## amorphous In-Ga-Zn oxide (In:Ga:Zn = 5:1:3), O atom (bonded to 1 Ga and 2 Zn; 3.22 Å from the defect) at an O vacancy (charge +2; the missing O was bonded to 1 Ga and 2 Zn; nearest metals Zn at 2.4 Å, Zn at 2.5 Å, Ga at 2.7 Å, In at 2.9 Å and Ga at 3.4 Å)
DFT (r2SCAN) results
remark: not checked against measurements; a learned potential made the glass; without the cell's charged background, about 0.2 eV higher per unit of positive charge; with the core hole its sign may differ
initial-state O 1s core-level binding energy shift relative to the O average in the defect-free film: 0.35 eV
initial-state ΔBE(O 1s) vs. the same atom without the defect: 0.36 eV

## a-GaZnO (Ga:Zn = 1:2), O atom (bonded to 2 Ga and 1 Zn; to 2 Ga and 2 Zn without the defect; 3.69 Å from the defect) at an O vacancy holding one H (charge +1; as H on metal; the missing O was bonded to 2 Ga and 1 Zn; nearest metals Ga at 1.8 Å, Zn at 1.9 Å, Zn at 2.5 Å, Ga at 3.2 Å and Zn at 3.6 Å)
DFT (r2SCAN) results
remark: not checked against measurements; a learned potential made the glass; includes a lasting rearrangement of the glass; without the cell's charged background, about 0.2 eV higher per unit of positive charge; with the core hole its sign may differ
initial-state O 1s core-level binding energy shift relative to the O average in the defect-free film: -0.01 eV
initial-state ΔBE(O 1s) vs. the same atom without the defect: -0.22 eV

## amorphous In-Zn oxide (In:Zn = 1:3), O atom (bonded to 1 In and 3 Zn; 2.71 Å from the defect) at an O vacancy holding two H (charge 0; as two H on metals; the missing O was bonded to 2 In and 2 Zn; nearest metals Zn at 1.9 Å, Zn at 2.3 Å, In at 2.4 Å, In at 2.6 Å and Zn at 2.7 Å)
DFT (r2SCAN) results
remark: not checked against measurements; a learned potential made the glass; includes a lasting rearrangement of the glass; with the core hole its sign may differ
initial-state O 1s core-level binding energy shift relative to the O average in the defect-free film: 0.08 eV
initial-state ΔBE(O 1s) vs. the same atom without the defect: -0.04 eV

## a-InGaZnO4, O atom (bonded to 2 In and 2 Zn; 3.29 Å from the defect) at an O vacancy (charge +2; the missing O was bonded to 1 Ga and 2 Zn; nearest metals Zn at 2.0 Å, Zn at 2.0 Å, Ga at 2.6 Å, Ga at 2.9 Å and In at 3.7 Å)
DFT (r2SCAN) results
remark: not checked against measurements; a learned potential made the glass; includes a lasting rearrangement of the glass; without the cell's charged background, about 0.2 eV higher per unit of positive charge; with the core hole its sign may differ
initial-state O 1s core-level binding energy shift relative to the O average in the defect-free film: 0.02 eV
initial-state ΔBE(O 1s) vs. the same atom without the defect: 0.11 eV

## a-InZnO (In:Zn = 1:5), O atom (bonded to 1 In and 3 Zn; 3.35 Å from the defect) at an O vacancy (charge +2; the missing O was bonded to 4 Zn; nearest metals Zn at 2.1 Å, Zn at 2.5 Å, Zn at 2.6 Å, Zn at 2.7 Å and Zn at 3.7 Å)
DFT (r2SCAN) results
remark: not checked against measurements; a learned potential made the glass; includes a lasting rearrangement of the glass; without the cell's charged background, about 0.2 eV higher per unit of positive charge; with the core hole its sign may differ
initial-state O 1s core-level binding energy shift relative to the O average in the defect-free film: 0.77 eV
initial-state ΔBE(O 1s) vs. the same atom without the defect: 0.47 eV

## amorphous oxide with a metal composition of In:Ga:Zn = 4:2:3, O atom (bonded to 2 In and 1 Zn; 3.01 Å from the defect) at interstitial H (charge +1; as a hydroxyl; nearest metals Zn at 2.5 Å, Zn at 2.7 Å, Zn at 2.8 Å, In at 2.9 Å and Ga at 3.6 Å)
DFT (r2SCAN) results
remark: not checked against measurements; a learned potential made the glass; without the cell's charged background, about 0.2 eV higher per unit of positive charge; with the core hole its sign may differ
initial-state O 1s core-level binding energy shift relative to the O average in the defect-free film: -0.82 eV
initial-state ΔBE(O 1s) vs. the same atom without the defect: 0.13 eV

## amorphous oxide with a metal composition of In:Ga:Zn = 1:1:2, O atom (bonded to 2 In and 1 Zn; 2.73 Å from the defect) at interstitial H (charge -1; as H on metal; nearest metals In at 1.8 Å, In at 2.0 Å, In at 2.9 Å, Zn at 3.0 Å and Zn at 3.0 Å)
DFT (r2SCAN) results
remark: not checked against measurements; a learned potential made the glass; usually not the lowest form at this charge; includes a lasting rearrangement of the glass; without the cell's charged background, about 0.2 eV higher per unit of positive charge; with the core hole its sign may differ
initial-state O 1s core-level binding energy shift relative to the O average in the defect-free film: -0.74 eV
initial-state ΔBE(O 1s) vs. the same atom without the defect: -0.34 eV

## a-Ga2O3, O atom (bonded to 3 Ga; 2.93 Å from the defect) at an O vacancy holding two H (charge +2; as one H on metal and a hydroxyl; the missing O was bonded to 3 Ga; nearest metals Ga at 1.8 Å, Ga at 1.9 Å, Ga at 2.4 Å, Ga at 3.1 Å and Ga at 3.5 Å)
DFT (r2SCAN) results
remark: not checked against measurements; a learned potential made the glass; without the cell's charged background, about 0.2 eV higher per unit of positive charge; with the core hole its sign may differ
initial-state O 1s core-level binding energy shift relative to the O average in the defect-free film: -0.61 eV
initial-state ΔBE(O 1s) vs. the same atom without the defect: -0.14 eV

## a-InGaO (In:Ga = 1:1), O atom (bonded to 1 In and 3 Ga; 2.70 Å from the defect) at an O vacancy holding one H (charge +1; as H on metal; the missing O was bonded to 3 In and 1 Ga; nearest metals Ga at 1.9 Å, In at 2.2 Å, In at 2.5 Å, In at 2.8 Å and In at 3.2 Å)
DFT (r2SCAN) results
remark: not checked against measurements; a learned potential made the glass; without the cell's charged background, about 0.2 eV higher per unit of positive charge; with the core hole its sign may differ
initial-state O 1s core-level binding energy shift relative to the O average in the defect-free film: 0.27 eV
initial-state ΔBE(O 1s) vs. the same atom without the defect: 0.06 eV

## amorphous oxide with a metal composition of In:Ga:Zn = 2:1:2, O atom (bonded to 1 In and 2 Zn; 2.55 Å from the defect) at interstitial H (charge +1; as a hydroxyl; nearest metals Zn at 2.4 Å, Zn at 2.5 Å, In at 2.8 Å, Ga at 3.0 Å and In at 3.1 Å)
DFT (r2SCAN) results
remark: not checked against measurements; a learned potential made the glass; without the cell's charged background, about 0.2 eV higher per unit of positive charge; with the core hole its sign may differ
initial-state O 1s core-level binding energy shift relative to the O average in the defect-free film: -0.47 eV
initial-state ΔBE(O 1s) vs. the same atom without the defect: 0.11 eV

## a-GaZnO (Ga:Zn = 1:5), O atom (bonded to 1 Ga and 3 Zn; 2.84 Å from the defect) at an O vacancy (charge +2; the missing O was bonded to 1 Ga and 3 Zn; nearest metals Zn at 2.1 Å, Zn at 2.2 Å, Zn at 2.3 Å, Ga at 2.4 Å and Zn at 3.5 Å)
DFT (r2SCAN) results
remark: not checked against measurements; a learned potential made the glass; includes a lasting rearrangement of the glass; without the cell's charged background, about 0.2 eV higher per unit of positive charge; with the core hole its sign may differ
initial-state O 1s core-level binding energy shift relative to the O average in the defect-free film: 0.06 eV
initial-state ΔBE(O 1s) vs. the same atom without the defect: 0.30 eV

## amorphous oxide with a metal composition of In:Ga:Zn = 1:4:1, O atom (neighbours Ga at 1.92 Å (which has 4 O), In at 2.15 Å (5 O), Ga at 2.18 Å (5 O), In at 2.19 Å (5 O); 2.5 Å from the defect) at an O vacancy (charge +2; the missing O was bonded to 1 In and 2 Ga; nearest metals In at 2.2 Å, Ga at 2.7 Å, Ga at 2.8 Å, In at 3.3 Å and Ga at 3.5 Å)
DFT (r2SCAN) results
remark: not checked against measurements; a learned potential made the glass; without the cell's charged background, about 0.2 eV higher per unit of positive charge; with the core hole its sign may differ
initial-state O 1s core-level binding energy shift relative to the O average in the defect-free film: 0.37 eV
initial-state ΔBE(O 1s) vs. the same atom without the defect: 0.50 eV

## a-InGaO (In:Ga = 1:2), O atom (bonded to 2 In and 1 Ga; to 2 In and 2 Ga without the defect; 3.42 Å from the defect) at an O vacancy (charge +2; the missing O was bonded to 1 In and 2 Ga; nearest metals In at 1.9 Å, Ga at 2.0 Å, Ga at 2.1 Å, In at 3.3 Å and In at 3.4 Å)
DFT (r2SCAN) results
remark: not checked against measurements; a learned potential made the glass; includes a lasting rearrangement of the glass; without the cell's charged background, about 0.2 eV higher per unit of positive charge; with the core hole its sign may differ
initial-state O 1s core-level binding energy shift relative to the O average in the defect-free film: -0.18 eV
initial-state ΔBE(O 1s) vs. the same atom without the defect: -0.31 eV

## a-InGaO (In:Ga = 3:1), O atom (bonded to 3 In; 3.70 Å from the defect) at interstitial H (charge -1; as H on metal; nearest metals In at 1.8 Å, In at 2.0 Å, Ga at 2.4 Å, In at 2.9 Å and In at 3.5 Å)
DFT (r2SCAN) results
remark: not checked against measurements; a learned potential made the glass; usually not the lowest form at this charge; includes a lasting rearrangement of the glass; without the cell's charged background, about 0.2 eV higher per unit of positive charge; with the core hole its sign may differ
initial-state O 1s core-level binding energy shift relative to the O average in the defect-free film: 0.05 eV
initial-state ΔBE(O 1s) vs. the same atom without the defect: 0.16 eV

## Al-doped HfO2/SiO2 gate stack on Si(001), model's only O atom bonded to two Hf, one Al and one Si in the amorphous HfO2 in a stack
PBEsol on HSE06 geometries results
remark: atoms' shifts narrowly missed their lab check; one small model of the interface; includes this model's interface dipole
initial-state O 1s binding-energy shift (relative to the mean line inside the amorphous SiO2 on the channel's upper face): 1.52 eV

## a-InZnO (In:Zn = 1:2), O atom (bonded to 1 In and 2 Zn; to 2 In and 2 Zn without the defect; 2.78 Å from the defect) at an O vacancy (charge +2; the missing O was bonded to 3 In and 2 Zn; nearest metals Zn at 2.2 Å, In at 2.4 Å, In at 2.4 Å, Zn at 2.4 Å and In at 2.6 Å)
DFT (r2SCAN) results
remark: not checked against measurements; a learned potential made the glass; without the cell's charged background, about 0.2 eV higher per unit of positive charge; with the core hole its sign may differ
initial-state O 1s core-level binding energy shift relative to the O average in the defect-free film: 0.20 eV
initial-state ΔBE(O 1s) vs. the same atom without the defect: 0.34 eV

## amorphous oxide with a metal composition of In:Ga:Zn = 4:1:1, O atom (bonded to 4 In; 2.88 Å from the defect) at an O vacancy holding one H (charge +1; as H on metal; the missing O was bonded to 3 In and 1 Zn; nearest metals Zn at 1.9 Å, In at 2.1 Å, In at 2.2 Å, In at 2.4 Å and In at 3.6 Å)
DFT (r2SCAN) results
remark: not checked against measurements; a learned potential made the glass; without the cell's charged background, about 0.2 eV higher per unit of positive charge; with the core hole its sign may differ
initial-state O 1s core-level binding energy shift relative to the O average in the defect-free film: 0.49 eV
initial-state ΔBE(O 1s) vs. the same atom without the defect: 0.12 eV

## a-InZnO (In:Zn = 5:1), O atom (bonded to 3 In and 1 Zn; 2.85 Å from the defect) at an O vacancy holding two H (charge 0; as two H on metals; the missing O was bonded to 4 In and 1 Zn; nearest metals Zn at 1.7 Å, In at 2.4 Å, In at 2.6 Å, In at 2.7 Å and In at 2.7 Å)
DFT (r2SCAN) results
remark: not checked against measurements; a learned potential made the glass; with the core hole its sign may differ
initial-state O 1s core-level binding energy shift relative to the O average in the defect-free film: 0.28 eV
initial-state ΔBE(O 1s) vs. the same atom without the defect: -0.07 eV

## amorphous oxide with a metal composition of In:Ga:Zn = 5:1:6, O atom (bonded to 3 In and 1 Ga; 3.94 Å from the defect) at interstitial H (charge +1; as a hydroxyl; nearest metals Zn at 2.2 Å, Zn at 2.5 Å, In at 2.6 Å, In at 2.7 Å and Ga at 2.9 Å)
DFT (r2SCAN) results
remark: not checked against measurements; a learned potential made the glass; without the cell's charged background, about 0.2 eV higher per unit of positive charge; with the core hole its sign may differ
initial-state O 1s core-level binding energy shift relative to the O average in the defect-free film: 0.44 eV
initial-state ΔBE(O 1s) vs. the same atom without the defect: 0.14 eV

## amorphous oxide with a metal composition of In:Ga:Zn = 1:2:1, O atom (bonded to 3 In and 1 Zn; 3.37 Å from the defect) at an O vacancy (charge +2; the missing O was bonded to 2 In and 1 Ga; nearest metals In at 2.4 Å, Ga at 2.6 Å, Ga at 2.8 Å, In at 3.0 Å and Ga at 3.2 Å)
DFT (r2SCAN) results
remark: not checked against measurements; a learned potential made the glass; without the cell's charged background, about 0.2 eV higher per unit of positive charge; with the core hole its sign may differ
initial-state O 1s core-level binding energy shift relative to the O average in the defect-free film: -0.28 eV
initial-state ΔBE(O 1s) vs. the same atom without the defect: 0.07 eV

## amorphous oxide with a metal composition of In:Ga:Zn = 1:1:4, O atom (bonded to 2 In and 1 Zn; 3.51 Å from the defect) at an O vacancy (charge 0; the missing O was bonded to 1 In, 1 Ga and 1 Zn; nearest metals In at 1.1 Å, Zn at 1.8 Å, Ga at 2.9 Å, Zn at 3.1 Å and Zn at 3.3 Å)
DFT (r2SCAN) results
remark: not checked against measurements; a learned potential made the glass; with the core hole its sign may differ
initial-state O 1s core-level binding energy shift relative to the O average in the defect-free film: -0.27 eV
initial-state ΔBE(O 1s) vs. the same atom without the defect: -0.01 eV

## amorphous In-Ga-Zn oxide (In:Ga:Zn = 3:2:1), O atom (bonded to 2 In and 2 Ga; 3.50 Å from the defect) at an O vacancy holding two H (charge +2; as one H on metal and a hydroxyl; the missing O was bonded to 2 In, 1 Ga and 1 Zn; nearest metals Ga at 1.9 Å, Zn at 2.4 Å, In at 2.7 Å, In at 3.0 Å and In at 3.7 Å)
DFT (r2SCAN) results
remark: not checked against measurements; a learned potential made the glass; without the cell's charged background, about 0.2 eV higher per unit of positive charge; with the core hole its sign may differ
initial-state O 1s core-level binding energy shift relative to the O average in the defect-free film: 0.70 eV
initial-state ΔBE(O 1s) vs. the same atom without the defect: 0.24 eV

## a-GaZnO (Ga:Zn = 5:1), O atom (bonded to 2 Ga and 2 Zn; 3.18 Å from the defect) at interstitial H (charge -1; as H on metal; nearest metals Ga at 1.7 Å, Ga at 2.0 Å, Ga at 2.5 Å, Zn at 2.9 Å and Ga at 3.1 Å)
DFT (r2SCAN) results
remark: not checked against measurements; a learned potential made the glass; usually not the lowest form at this charge; without the cell's charged background, about 0.2 eV higher per unit of positive charge; with the core hole its sign may differ
initial-state O 1s core-level binding energy shift relative to the O average in the defect-free film: 0.36 eV
initial-state ΔBE(O 1s) vs. the same atom without the defect: -0.11 eV

## a-InGaO (In:Ga = 2:1), O atom (bonded to 2 In and 1 Ga; 3.73 Å from the defect) at interstitial H (charge -1; as a hydroxyl; nearest metals Ga at 2.4 Å, In at 2.4 Å, Ga at 2.4 Å, In at 2.7 Å and Ga at 2.7 Å)
DFT (r2SCAN) results
remark: not checked against measurements; a learned potential made the glass; the structure isn't a minimum in HSE06; metals trap two of the electrons, and in HSE06 such forms are almost never as stable as charge +1; without the cell's charged background, about 0.2 eV higher per unit of positive charge; with the core hole its sign may differ
initial-state O 1s core-level binding energy shift relative to the O average in the defect-free film: 0.11 eV
initial-state ΔBE(O 1s) vs. the same atom without the defect: 0.03 eV

## amorphous oxide with a metal composition of In:Ga:Zn = 3:1:2, O atom (neighbours Zn at 1.87 Å (which has 3 O), Ga at 1.87 Å (5 O), In at 2.08 Å (5 O); 2.66 Å from the defect) at an O vacancy holding one H (charge +1; as H on metal; the missing O was bonded to 3 In and 1 Zn; nearest metals Zn at 2.0 Å, In at 2.2 Å, In at 2.5 Å, In at 2.5 Å and In at 3.6 Å)
DFT (r2SCAN) results
remark: not checked against measurements; a learned potential made the glass; without the cell's charged background, about 0.2 eV higher per unit of positive charge; with the core hole its sign may differ
initial-state O 1s core-level binding energy shift relative to the O average in the defect-free film: 0.03 eV
initial-state ΔBE(O 1s) vs. the same atom without the defect: 0.43 eV

## amorphous oxide with a metal composition of In:Ga:Zn = 1:3:6, O atom (bonded to 1 In, 1 Ga and 2 Zn; 2.89 Å from the defect) at an O vacancy holding two H (charge +2; as one H on metal and a hydroxyl; the missing O was bonded to 1 Ga and 3 Zn; nearest metals Ga at 1.8 Å, Zn at 2.1 Å, Zn at 2.3 Å, Zn at 2.8 Å and Zn at 3.3 Å)
DFT (r2SCAN) results
remark: not checked against measurements; a learned potential made the glass; the structure isn't a minimum in HSE06; without the cell's charged background, about 0.2 eV higher per unit of positive charge; with the core hole its sign may differ
initial-state O 1s core-level binding energy shift relative to the O average in the defect-free film: 0.42 eV
initial-state ΔBE(O 1s) vs. the same atom without the defect: 0.13 eV

## amorphous oxide with a metal composition of In:Ga:Zn = 3:1:1, O atom (bonded to 1 In, 1 Ga and 1 Zn; 3.86 Å from the defect) at interstitial H (charge -1; as a hydroxyl; nearest metals Ga at 2.4 Å, Zn at 2.7 Å, Ga at 2.8 Å, Zn at 2.8 Å and Zn at 3.0 Å)
DFT (r2SCAN) results
remark: not checked against measurements; a learned potential made the glass; it may ionize in a larger cell; metals trap two of the electrons, and in HSE06 such forms are almost never as stable as charge +1; includes a lasting rearrangement of the glass; without the cell's charged background, about 0.2 eV higher per unit of positive charge; with the core hole its sign may differ
initial-state O 1s core-level binding energy shift relative to the O average in the defect-free film: -0.27 eV
initial-state ΔBE(O 1s) vs. the same atom without the defect: 0.03 eV

## amorphous oxide with a metal composition of In:Ga:Zn = 2:1:3, O atom (bonded to 2 In, 1 Ga and 1 Zn; 3.10 Å from the defect) at an O vacancy holding one H (charge +1; as H on metal; the missing O was bonded to 2 In, 1 Ga and 1 Zn; nearest metals In at 2.1 Å, In at 2.3 Å, Ga at 2.3 Å, Zn at 3.0 Å and Zn at 3.4 Å)
DFT (r2SCAN) results
remark: not checked against measurements; a learned potential made the glass; without the cell's charged background, about 0.2 eV higher per unit of positive charge; with the core hole its sign may differ
initial-state O 1s core-level binding energy shift relative to the O average in the defect-free film: -0.02 eV
initial-state ΔBE(O 1s) vs. the same atom without the defect: 0.01 eV

## amorphous In-Ga-Zn oxide (In:Ga:Zn = 1:3:2), O atom (bonded to 1 Ga and 3 Zn; 3.24 Å from the defect) at an O vacancy (charge +2; the missing O was bonded to 1 Ga and 2 Zn; nearest metals Zn at 2.4 Å, Zn at 2.6 Å, Ga at 2.8 Å, Ga at 3.4 Å and Ga at 3.4 Å)
DFT (r2SCAN) results
remark: not checked against measurements; a learned potential made the glass; without the cell's charged background, about 0.2 eV higher per unit of positive charge; with the core hole its sign may differ
initial-state O 1s core-level binding energy shift relative to the O average in the defect-free film: 0.52 eV
initial-state ΔBE(O 1s) vs. the same atom without the defect: -0.03 eV

## a-InZnO (In:Zn = 1:1), O atom (bonded to 2 In and 2 Zn; 3.18 Å from the defect) at an O vacancy (charge +2; the missing O was bonded to 1 In and 3 Zn; nearest metals Zn at 1.9 Å, In at 2.1 Å, Zn at 2.2 Å, Zn at 3.1 Å and Zn at 3.2 Å)
DFT (r2SCAN) results
remark: not checked against measurements; a learned potential made the glass; without the cell's charged background, about 0.2 eV higher per unit of positive charge; with the core hole its sign may differ
initial-state O 1s core-level binding energy shift relative to the O average in the defect-free film: 0.26 eV
initial-state ΔBE(O 1s) vs. the same atom without the defect: 0.03 eV

## a-InGaO (In:Ga = 1:5), O atom (bonded to 2 In and 2 Ga; 2.47 Å from the defect) at an O vacancy holding two H (charge 0; as two H on metals; the missing O was bonded to 1 In and 3 Ga; nearest metals Ga at 2.1 Å, Ga at 2.1 Å, In at 2.3 Å, Ga at 2.8 Å and In at 3.5 Å)
DFT (r2SCAN) results
remark: not checked against measurements; a learned potential made the glass; with the core hole its sign may differ
initial-state O 1s core-level binding energy shift relative to the O average in the defect-free film: 0.41 eV
initial-state ΔBE(O 1s) vs. the same atom without the defect: 0.11 eV